DFT results

HSE06 gives a two-dimensional crystal of ReSnS4 (remark: doubtful) a WF of 5.76 eV.
PBE+D3(BJ) gives a two-dimensional crystal of orthorhombic CeTe3 (Cmcm) (2 layers) a WF of 4.58 eV.
PBEsol predicts that the monoclinic Al4RuOs (110) surface (C2/m) (5.9 Å film) has a WF of 4.33 eV.
LDA gives the (0001) surface of CoNi3 (P63/mmc) (4.0 Å film) a WF of 5.31 eV.